Calculated properties

| formula | space group | case | measured | functional | remark | result |
|---|---|---|---|---|---|---|
| trimagnesium dinitride | Ia$\bar{3}$ | - | formation enthalpy -461.1 kJ/mol, or -0.9558 eV/atom (298 K) | HSE06 hybrid DFT | - | formation energy -0.8 eV atom⁻¹ |
| germanium(IV) sulfide | P4$_2$/nmc | indium atom occupying a germanium lattice site (In$_{\mathrm{Ge}}$), substituted fraction x = 1/18 | - | HSE06+D3(BJ) | - | largest on-site spin moment 0.068 Bohr magnetons |
| Sc4Se3S3 | C2/m | - | - | GLLB-SC | - | harmonic mean of the directional hole effective masses 0.565 mₑ |
| Ag$_3$NbSe$_2$Te$_2$ | Cmm2 | neutral niobium on the tellurium site (Nb$_{\mathrm{Te}}$), supercell size: 32 atoms | - | DFT (PBEsol) | doubtful | calculated largest energy gap near the Fermi level 0.287 eV |
| Pt$_3$Al | I4/mcm | lithium atom occupying an aluminum lattice site (Li$_{\mathrm{Al}}$), doped with 25% lithium | - | DFT (PBEsol) | - | N(E) within ~0.4 eV of E$_F$ 0.650 states/eV per atom |
| VPd$_2$Zn | P4/mmm | neutral palladium on the zinc site (Pd$_{\mathrm{Zn}}$), relative to the pure elements, supercell of 32 atoms | - | HSE06 hybrid DFT | doubtful: it includes the strain energy of another functional's geometry | E$_f$ 0.6 eV |
| Rh$_3$NiB$_2$ (100) | C2/m | 16.4 Å slab | - | r2SCAN+rVV10 | - | N(E) within ~0.2 eV of E$_F$ 0.720 states/eV per atom |
| TeS | C2 | - | - | DFT-LDA | doubtful: it relaxed to a cell whose proportions differ from the given one's by over 8% | G$_{VRH}$ 20.28 GPa; Hill-averaged Young's modulus 50.65 GPa; ΔH$_{mix}$ from the P3221 end members S and Te 73.97 meV per atom; ν$_{VRH}$ 0.249 |
| tellurium(VI) oxide | R$\bar{3}$c | beryllium atom occupying a tellurium lattice site (Be$_{\mathrm{Te}}$), substituted fraction x = 1/8 | - | r2SCAN meta-GGA | - | ΔE$_{sub}$ 4.7 eV |
| silver indium diselenide | R$\bar{3}$m | zinc atom occupying an indium lattice site (Zn$_{\mathrm{In}}$), doped with 25% zinc | - | DFT (PBEsol) | - | N(E) within ~0.4 eV of E$_F$ 0.373 states/eV per atom |
| Fe$_5$GaAl$_2$ | I4/mmm | neutral missing iron atom (v$_{\mathrm{Fe}}$) (next to 8 Fe), supercell size: 32 atoms | - | HSE12s | - | N(E) within ~0.4 eV of E$_F$ 0.250 states/eV per atom; spin polarisation of the electronic states near the Fermi level -13.83 %; total magnetization of the cell 50 Bohr magnetons; largest on-site spin moment 3.155 Bohr magnetons |
| Zr$_2$RuZn | P4/mmm | iridium atom occupying a ruthenium lattice site (Ir$_{\mathrm{Ru}}$), substituted fraction x = 1/8 | - | HSE06 hybrid DFT | - | N(E) within ~0.4 eV of E$_F$ 0.346 states/eV per atom |
| rhombohedral BFO | - | chromium atom occupying a bismuth lattice site (Cr$_{\mathrm{Bi}}$), substituted fraction x = 1/8 | - | optB88-vdW | - | total magnetization of the cell 3 Bohr magnetons; largest on-site spin moment 3.624 Bohr magnetons |
| IrCo$_3$Ag$_3$Cu | P$\bar{4}$m2 | neutral missing cobalt atom (v$_{\mathrm{Co}}$) (next to 4 Ag, 4 Co and 4 Cu), relative to the pure elements, supercell of 32 atoms | - | SevenNet-l3i5 (machine-learned potential) | - | E$_f$ 0.2 eV |
| WMoSn | I4/mmm | - | - | HSE06 hybrid DFT | - | calculated E$_g$ 0.0 eV |
| ordered Ge$_{0.8}$Si$_{0.2}$ | I4$_1$/amd | - | Ge0.8Si0.2 (alloy, Fd-3m): band gap 0.86 eV (single crystal) | DFT (PBEsol) | - | calculated largest energy gap near the Fermi level 0.324 eV; calculated gap between the highest occupied and lowest unoccupied levels 0.324 eV |